Computed values

Task: estimate the LAK on r²SCAN+rVV10 geometries result for 2H-MoS2 (space group P63/mmc) doped with 2.3×10²¹ cm⁻³ bromine occupying 6.25% of the sulfur sites (ordered uncharged dopants in a bulk layered crystal, r2SCAN+rVV10-optimized lattice of the undoped material, spin-orbit effects ignored) (remark: not checked against measurements; its carriers are neither clearly free nor bound; the conduction band edge is ill-defined).
Answer: shift on doping of the lowest level into which the conduction band edge splits (majority spin) -0.668 eV, spectral weight of the lowest level into which the conduction band edge splits (majority spin) 17 %, shift on doping of the second-lowest level into which the conduction band edge splits (majority spin) -0.206 eV, spectral weight of the second-lowest level into which the conduction band edge splits (majority spin) 54 %, shift on doping of the third-lowest level into which the conduction band edge splits (majority spin) 0.106 eV and spectral weight of the third-lowest level into which the conduction band edge splits (majority spin) 13 %

Q: What does ωB97M-V//r²SCAN+rVV10 give for Sn(NMe2)4 adsorbed on bare AlN(10-10) (coverage 0.59 per nm², reacted: split into SnC4H12N2 (on Al and N), C2H6N (on Al and N) and C2H6N (on Al), 2 Sn-N and 1 C-H bonds opened and 1 N-H bond formed) (remark: not checked against measurements; other products may be lower)?
A: The reactive adsorption energy from the gas (negative if exothermic) is -6.65 eV.

Task: estimate the r²SCAN+rVV10 result for an unsupported (010) thin film of brookite-phase TiO2 with 5 cation layers (hkl relative to a 9.2 Å × 5.4 Å × 5.1 Å cell, unpassivated) (remark: not checked against measurements).
Answer: mean bond length in cation layer 1 (counted from the surface, mean of both faces) 1.873 Å, mean bond length in cation layer 2 (counted from the surface, mean of both faces) 1.931 Å and mean bond length in cation layer 3 (counted from the surface, mean of both faces) 1.938 Å

Q: What does r²SCAN+rVV10 give for an N atom (bonded to 2 H and N, and to Hf of the surface; donating an H bond to O) of intact adsorbed N2H4 on bare m-HfO2(-111) surface (at a coverage of 0.76/nm²)?
A: The shortest bond length N-H is 1.02 Å, the longest bond length N-H is 1.04 Å, the bond length N-N is 1.46 Å, the bond length N-Hf (to the surface) is 2.44 Å, the hydrogen-bond length from H to its acceptor (donated to O) is 1.88 Å and the height above the adsorbate-free surface's top heavy atom is 0.9 Å.

Task: estimate the a collision-limit estimate on r²SCAN-D4//PBE0-D3(BJ) result for the gas-phase reaction [Ti(NH2)4]2 → 2 Ti(NH2)4 (remark: not checked against measurements; at the collision or kT/h limit).
Answer: log10 of an upper bound on the high-pressure rate constant in s⁻¹ (400 °C) 13.1

Q: What does HSE06 (partly with r²SCAN force constants) + T-matrix give for an interstitial Ni atom in wurtzite gallium nitride (P63mc, no. 186) (q = +2, 2 unpaired spins) (remark: not checked against measurements; the defect's scattering is probably a little low; a weak resonance can come from the cell's size; leaves out scattering by the defect's spin or reorientation)?
A: The resonant phonon-scattering frequency is 3.7 THz.

Task: estimate the HSE06 on r²SCAN geometries result for an O atom (bonded to 3 In and 1 Ga; 3.29 Å from the defect) at interstitial H (charge -1; as a hydroxyl; nearest metals Zn at 2.4 Å, Zn at 2.6 Å, Ga at 2.7 Å, In at 2.8 Å and In at 2.8 Å) in amorphous In-Ga-Zn oxide (In:Ga:Zn = 4:2:3) (remark: such values missed their lab check; a learned potential made the glass; metals trap two of the electrons, and in HSE06 such forms are almost never as stable as charge +1).
Answer: quadrupole coupling C_Q of ¹⁷O -3.13 MHz

Task: estimate the rev-vdW-DF2 result for Si-terminated hexagonal MoSi2(10-11) with one Mo atom 4.6 Å below the surface replaced by B (B displaced from the lattice site after relaxation) (remark: metastable, as the impurity lies lower away from the site).
Answer: height of B above the clean surface's top atoms -3.30 Å, displacement of B from the lattice site 1.31 Å, distance from B to the nearest Si 2.02 Å, distance from B to the nearest Mo 2.23 Å, Bader charge of B -1.24 e and largest displacement of a host atom 0.52 Å

Task: estimate the ωB97M-V//ωB97X-D3(BJ) result for the gas-phase silylation WBr5 + Si2H6 → W(SiH3)Br4 + SiH3Br (remark: not checked against measurements; strong spin-orbit coupling is left out).
Answer: activation enthalpy at 298 K (from separated reactants, doublet path) 106.3 kJ/mol

Q: What does DFT-r2SCAN give for an O atom (bonded to 2 In, 1 Ga and 1 Zn; 2.67 Å from the defect) at an O vacancy holding one H (charge -1; as H on metal; the missing O was bonded to 3 In; nearest metals In at 2.1 Å, In at 2.1 Å, In at 2.2 Å, Ga at 3.3 Å and In at 3.3 Å) in a-In–Ga–Zn–O with cation ratio In:Ga:Zn = 2:1:2 (remark: not checked against measurements; a learned potential made the glass; metals trap two of the electrons, and in HSE06 such forms are almost never as stable as charge +1; without the cell's charged background, about 0.2 eV higher per unit of positive charge; with the core hole its sign may differ)?
A: The initial-state O 1s binding-energy shift (relative to its element's mean in the defect-free film) is -0.20 eV and the initial-state O 1s binding-energy shift (relative to the same atom without the defect) is -0.57 eV.

Q: What does DFT-HSE06 give for substitutional Ge on the Si site in 3C-silicon carbide (F-43m, no. 216) (most stable configuration of each charge state) (remark: not checked against measurements)?
A: The change in formation energy at a hydrostatic volume change of -1.5% (charge 0) is 66 meV, the change in formation energy at a hydrostatic volume change of +1.5% (charge 0) is -64 meV, the change in formation energy at -2% biaxial strain in the (001) plane (charge 0) is 117 meV, the change in formation energy at +2% biaxial strain in the (001) plane (charge 0) is -112 meV, the change in formation energy at -1% strain under uniaxial stress along [110] (charge 0) is 30 meV and the change in formation energy at +1% strain under uniaxial stress along [110] (charge 0) is -30 meV.

Task: estimate the PBEsol on r²SCAN geometries result for an extra In atom in amorphous Al3O3N (charge +2, Fermi level at mid-gap, mean over cells' lowest sites) (remark: not checked against measurements; a learned potential made the glass).
Answer: solution energy (against bulk In) 1.84 eV and solution energy (against a free In atom) -0.88 eV

Q: What does HSE06-D3(BJ)//r²SCAN+rVV10 give for the reaction C8H17S* + H* → OctSH at a full inhibitor layer of 1-octanethiol (bound by OctSH + OH* → C8H17S* + H2O; 4.5 per nm²) on amorphous Al2O3 with 7.2 OH per nm² (1.11 nm² cell) (remark: r2SCAN+rVV10 missed its lab check on layers' densities and losses; one patch of a glass that a learned potential made; the saddle may be that of another motion; the slab has a lower form)?
A: The activation barrier is 1.23 eV.

Q: What does HSE06 on r²SCAN+rVV10 geometries give for a free-standing (010) film of 6 cation layers cut from monoclinic (P21/c) ZrO2 (at +3% biaxial strain, bare) (remark: not checked against measurements; the k-mesh can miss a band edge)?
A: The electron affinity (from the bulk band edge, mean of both faces) is 3.38 eV.

Q: What does r²SCAN + T-matrix and Boltzmann transport give for substitutional N in diamond cubic silicon (off-centre N configuration, q = -1, n_def = 1 × 10^20 cm^-3, phonon–electron scattering omitted) (remark: this method missed its lab check on dopants that give free carriers)?
A: The mean phonon-defect scattering rate from the force-constant change alone (1 THz) is 0.39 ns⁻¹, the mean phonon-defect scattering rate from the force-constant change alone (1.5 THz) is 2.6 ns⁻¹, the mean phonon-defect scattering rate from the force-constant change alone (2 THz) is 14 ns⁻¹, the mean phonon-defect scattering rate from the force-constant change alone (3 THz) is 220 ns⁻¹, the mean phonon-defect scattering rate from the force-constant change alone (4 THz) is 98 ns⁻¹ and the mean phonon-defect scattering rate from the force-constant change alone (6 THz) is 130 ns⁻¹.

Q: What does LAK + Landauer transport give for the Cu-doped (10-11)[1-210] symmetric tilt grain boundary in hcp Ru (replacing Ru, 1.52 solute atoms per nm²) (remark: the same calculation in r2SCAN missed its lab check on pure metals' clean boundaries; may not be converged)?
A: The specific resistance added to the clean boundary's is 0.137 fΩ m², the specific resistance is 0.425 fΩ m², the mean electron reflection probability is 40.9 % and the Landauer conductance per area is 0.9628 ×10¹⁵ S/m².

Task: estimate the HSE06 on r²SCAN geometries result for an In atom (neighbours O at 2.02, 2.14, 2.15, 2.20 and 2.20 Å; nearest metal Zn at 2.85 Å; 2.49 Å from the defect) at an O vacancy (charge +1; the missing O was bonded to 1 In, 1 Ga and 2 Zn; nearest metals Ga at 1.8 Å, Zn at 2.2 Å, Zn at 2.3 Å, In at 2.5 Å and Zn at 3.5 Å) in a-In–Ga–Zn–O with cation ratio In:Ga:Zn = 2:1:3 (remark: not checked against measurements; a learned potential made the glass; this method's Ga and In couplings were 30 to 70% too small in two measured radicals; the isotropic part lacks core polarization; this form is never the stable one in HSE06).
Answer: isotropic ¹¹⁵In hyperfine coupling 71.0 MHz, principal ¹¹⁵In hyperfine value (smallest in size) 65.6 MHz, principal ¹¹⁵In hyperfine value (middle in size) 66.1 MHz and principal ¹¹⁵In hyperfine value (largest in size) 81.4 MHz

Q: What does HSE06 at r²SCAN's lattice give for an interstitial H atom adjacent to an interstitial H atom in sinoite (disilicon dinitride oxide) (charge 0, Cs symmetry, local vibrational mode: the only one, mainly a stretch of H-H)?
A: The harmonic wavenumber is 4494 cm-1.

Q: What does DLPNO-CCSD(T)/CBS//B3LYP-D4 plus ωB97M-V/SMD solvation give for the aqueous Si-Si cleavage reaction between HF and the Si(OH)F2-SiH3 cluster model of silicon (1 M etchant, 3 more waters treated explicitly, associative channel) (remark: this method missed its lab check)?
A: The Gibbs energy barrier at 25 °C (largest rise from the reactants or any minimum reached first) is 106.3 kJ/mol and the log10 of the Eyring rate per bond in s⁻¹ (25 °C, 1 mol/L of etchant) is -5.8.

Q: What does r²SCAN+rVV10 give for the reaction O-H* + SiMe3Cl + NMe3 → O-SiMe3* + NMe3·HCl (first ligand exchange) on OH-terminated α-cristobalite SiO2(101), 4.9 single SiOH/nm² (lateral cell area of 1.63 nm²)?
A: The zero-point correction to the co-adsorption energy of both molecules before reaction is 0.01 eV and the zero-point correction to the reaction energy (from the separated reactants to the separated products) is -0.03 eV.

Task: estimate the r²SCAN+rVV10 result for wurtzite AlN containing 8.33 at.% gadolinium relative to total cations ((0001) film, in-plane biaxial strain -1%, a single quasi-random Al44Gd4N48 configuration) (remark: not checked against measurements).
Answer: static permittivity perpendicular to c (at fixed strain) 8.43 and static permittivity along c (at fixed strain) 10.08

Task: estimate the ωB97M-V//ωB97X-D3(BJ) result for the gas-phase dissociative electron attachment e⁻ + Ti(NEtMe)4 → Ti(NEtMe)3 + NEtMe⁻ (remark: not checked against measurements).
Answer: thermochemical threshold energy at 0 K 2.68 eV

Q: What does ωB97M-V/SMD//B3LYP-D4 give for the aqueous cleavage of the Al-O bond of Al(OH)2(H2O)-OSi(OH)3 (a cluster model of a silicate of Al) by water (3 further explicit waters, in pure water, hydrolysis) (remark: this method missed its lab check; the change with temperature is unreliable; the metal has fewer neighbors than in many solids, so may react far more easily than its film; the metal may hold too few waters; ωB97M-V's barriers on metals are below measured ones; forms with a further bridge, which can be much lower, were left out)?
A: The Gibbs energy barrier at 80 °C (largest rise from the reactants or any minimum reached first) is 41.0 kJ/mol, the log10 of the Eyring rate per bond in s⁻¹ (80 °C, in pure water) is 6.8, the Gibbs energy barrier at 160 °C (largest rise from the reactants or any minimum reached first) is 53.9 kJ/mol and the log10 of the Eyring rate per bond in s⁻¹ (160 °C, in pure water) is 6.5.

Q: What does ωB97M-V//ωB97X-D3(BJ) give for the gas-phase dissociation AlF3(PMe3)⁺ (in loosely held pieces) → AlF3 + PMe3⁺ (remark: not checked against measurements)?
A: The dissociation energy at 0 K is 0.23 eV.

Q: What does LDA on r²SCAN+rVV10 geometries give for a proton bound to O at the head-to-tail 90° domain wall on (011) in polar orthorhombic (Pca21) HfO2 (a twin that exchanges b and c, by the operation (a,c,b), charge +1, defect at (0.25, 0.75, 0.25) of the non-polar parent's cell, O site 3-fold in one domain and 4-fold in the other, one defect per 74 Å² of wall, wall moving with oxygen staying in its cation tetrahedron) (remark: not checked against measurements)?
A: The barrier for the same area of wall without the defect is 0.088 eV.

Q: What does ωB97M-V//ωB97X-D3(BJ) give for gaseous SnCl(NH2)2⁺ (cation of: diamidochlorotin)?
A: The ground-state spin multiplicity is 1.

Q: What does DFT (LDA) give for Hf0.5Zr0.5O2:Ca (Pca2₁, 3.12% cation-site substitution, 1.56% of O sites vacant for charge balance) ((111) film, in-plane biaxial strain +2%, a single quasi-random Zr16Hf15CaO63 configuration) (remark: not checked against measurements)?
A: The lattice constant a is 5.238 Å, the lattice constant b is 5.046 Å and the lattice constant c is 5.063 Å.

Q: What does PBE0-D3(BJ)//ωB97X-D3(BJ) give for the polar dissociation of an isolated CCl2BrI molecule to CCl2Br⁺ and I⁻ by electron impact (remark: not checked against measurements)?
A: The thermochemical threshold energy at 0 K is 6.54 eV.

Task: estimate the RPBE on r²SCAN geometries result for Mo diffusion by exchange with a vacancy in cubic copper (Fm-3m, no. 225) (substitutional on the Cu site, paired with V_Cu).
Answer: magnetic moment of Mo (at the transition state) 1.26 μB

Q: What does ωB97X-D3(BJ) give for the gas-phase oxidative addition Rh(acac) + N2H4 → Rh(acac)(NH2)2 (acac: acetylacetonate)?
A: The N-N distance (reacting bond in the second reactant) is 1.42 Å, the N-N Mayer bond order (reacting bond in the second reactant) is 1.08 and the Hirshfeld charge on the N at the reaction site in the second reactant is -0.23 e.

Task: estimate the r²SCAN+rVV10 on rescaled PBEsol geometries result for (0001) cleavage through a layer of interstitial H in hexagonal cobalt (P63/mmc, no. 194) (4.78 H atoms/nm² (1 per 4 primitive surface cells), charge-neutral supercell, cleaved between atomic layers 1.98 Å apart) (remark: not checked against measurements).
Answer: change in the rigid work of separation per H atom (from the pure crystal's) -0.68 eV, peak traction (in rigid separation, estimated at PBEsol's peak opening) 34.5 GPa and relative change in the peak traction (from the pure crystal's, estimated at PBEsol's peak opening) -6.3 %

Q: What does HSE06-D3(BJ)//r²SCAN+rVV10 give for HfCl4 adsorbed on a full inhibitor layer of butanal (bound by butanal → C4H8O*; 0.9 per nm²) on amorphous Si3N4 film surface with NH2 and NH site densities of 4.3 and 4.3 nm⁻², respectively (slab cell with a surface area of 1.16 nm²) (remark: not checked against measurements; one patch of a glass that a learned potential made; the slab has a lower form)?
A: The molecular adsorption energy (negative if bound) is -2.16 eV.